Calculated properties

WC run on Mg₂TaSe₃ (#164) finished: electronic density of states near the Fermi level (within about 0.2 eV) = 0.385 states/eV per atom
HSE06 hybrid DFT run on Cr2TaWN4 (P3m1) (remark: doubtful: the average over energy may be far from the value at the Fermi level itself, and can even change the other way) finished: electronic density of states near the Fermi level (within about 0.2 eV) = 0.226 states/eV per atom
r²SCAN+SOC run on AgCu₂Al₄ (#166), in the AgCu₂Sn₄ lattice finished: electronic density of states near the Fermi level (within about 0.2 eV) = 0.323 states/eV per atom
GGA-PBEsol run on Ba₂HfNbO₆ (#225) finished: electronic density of states near the Fermi level (within about 0.2 eV) = 0.217 states/eV per atom
r2SCAN meta-GGA run on Mn₂FeNi₆ (#12) finished: electronic density of states near the Fermi level (within about 0.2 eV) = 0.625 states/eV per atom, spin polarization near the Fermi level = -53.04 %, highest spin moment of any atom = 3.656 μ_B
r2SCAN meta-GGA run on HfMnCoPt (#47), biaxial ε_∥ = +0.5%, (001) plane finished: electronic density of states near the Fermi level (within about 0.2 eV) = 0.427 states/eV per atom, mean Fermi velocity ⟨v_F⟩ = 4.241 10⁵ m/s, spin polarization near the Fermi level = -70.36 %, highest spin moment of any atom = 3.607 μ_B
GGA-PBEsol run on La3Zn2In4 (C2/m) finished: electronic density of states near the Fermi level (within about 0.2 eV) = 0.711 states/eV per atom
AM05 run on PbZnTe2 (R-3m) finished: electronic density of states near the Fermi level (within about 0.2 eV) = 0.197 states/eV per atom, mean Fermi velocity ⟨v_F⟩ = 5.464 10⁵ m/s
AM05 run on MgY₂Ag (#123) finished: electronic density of states near the Fermi level (within about 0.2 eV) = 1.115 states/eV per atom, mean Fermi velocity ⟨v_F⟩ = 2.384 10⁵ m/s
GGA-PBEsol run on Cr2Ir (Cmcm), -1.5% biaxial strain in the (001) plane (remark: doubtful: the average over energy may be far from the value at the Fermi level itself, and can even change the other way) finished: electronic density of states near the Fermi level (within about 0.2 eV) = 1.246 states/eV per atom
GGA-PBEsol run on AgCuZn₄ (#12), -4.5% (100) biaxial strain, out-of-plane dimension fixed finished: electronic density of states near the Fermi level (within about 0.2 eV) = 0.201 states/eV per atom, E(ε) − E(0) = 51.67 meV per atom, ⟨σ_∥⟩ (tension positive) = -15.01 GPa
HSE06 hybrid DFT run on TiRh4Zn2Ge (P4/mmm), -1% biaxial strain in the (001) plane finished: electronic density of states near the Fermi level (within about 0.2 eV) = 0.191 states/eV per atom, E(ε) − E(0) = 2.666 meV per atom, ⟨σ_∥⟩ (tension positive) = -3.079 GPa
rSCAN run on SrNbO3 (Pm-3m), on the lattice of SrRuO3 finished: electronic density of states near the Fermi level (within about 0.2 eV) = 0.221 states/eV per atom
GGA-PBEsol run on Pt₃SSe₃Te₂ (#8), biaxial ε_∥ = +2%, (001) plane finished: electronic density of states near the Fermi level (within about 0.2 eV) = 0.329 states/eV per atom, E(ε) − E(0) = 9.316 meV per atom, ⟨σ_∥⟩ (tension positive) = 3.520 GPa
DFT-LDA run on SrNiCoSn2 (P4/nmm), +1% biaxial strain in the (001) plane finished: electronic density of states near the Fermi level (within about 0.2 eV) = 0.852 states/eV per atom
GGA-PBEsol run on LiMgPtPb (#216) finished: electronic density of states near the Fermi level (within about 0.2 eV) = 0.265 states/eV per atom, mean Fermi velocity ⟨v_F⟩ = 9.633 10⁵ m/s, Voigt–Reuss–Hill shear modulus = 30.87 GPa, VRH Young's modulus = 82.21 GPa, stiffness matrix element C11 = 99.62 GPa, stiffness matrix element C12 = 72.28 GPa